{"compound": "antipolar orthorhombic (Pbca) HfO₂ doped with 3.12 cat.% Ca, charge-compensated by oxygen vacancies on 1.56% of the O sites", "system": "clamped to the polar phase's (111) plane at -2% biaxial strain, in its own lowest orientation, one quasi-random Hf31CaO63 cell", "method": "r2SCAN+rVV10", "mean Bader net atomic charge on calcium [e]": 1.57, "mean Bader net atomic charge on hafnium [e]": 2.72, "mean Bader net atomic charge on oxygen [e]": -1.36}